PBEsol+DMFT gives RuPtAl2 [P4/mmm] a largest long-lived d-shell local moment in the paramagnetic state of 0.000 μB, a largest instantaneous d-shell magnetic moment of 1.362 μB and a mass enhancement m*/m of 1.063.

PBEsol+DMFT gives CoAu₃ [P4/mmm, No. 123] (remark: not the ground state) a largest long-lived d-shell local moment in the paramagnetic state of 1.808 μB and a largest instantaneous d-shell magnetic moment of 1.938 μB.

PBEsol+DMFT gives TaW₂Ti [C2/m, No. 12] a largest long-lived d-shell local moment in the paramagnetic state of 0.223 μB, a largest instantaneous d-shell magnetic moment of 1.605 μB and a mass enhancement m*/m of 1.086.

PBEsol+DMFT gives TaNb3Mn2 [Fmm2] a largest long-lived d-shell local moment in the paramagnetic state of 0.739 μB, a largest instantaneous d-shell magnetic moment of 2.153 μB and a mass enhancement m*/m of 1.477.

PBEsol+DMFT gives W₂TiSiC₄ [P3m1, No. 156] ((0001) in-plane biaxial strain of +1%) a largest long-lived d-shell local moment in the paramagnetic state of 0.069 μB, a largest instantaneous d-shell magnetic moment of 1.476 μB and a mass enhancement m*/m of 1.019.

PBEsol+DMFT gives TiNbSe [P4/nmm, No. 129] a largest long-lived d-shell local moment in the paramagnetic state of 0.084 μB, a largest instantaneous d-shell magnetic moment of 1.735 μB and a mass enhancement m*/m of 1.147.

PBEsol+DMFT predicts that MoGaO4 [I41md] has a largest long-lived d-shell local moment in the paramagnetic state of 0.879 μB and a largest instantaneous d-shell magnetic moment of 1.657 μB.

PBEsol+DMFT gives KNi₂Se₂ [I4/mmm, No. 139] (under an applied pressure of 8 GPa) a largest long-lived d-shell local moment in the paramagnetic state of 0.185 μB, a largest instantaneous d-shell magnetic moment of 1.034 μB and a mass enhancement m*/m of 1.582.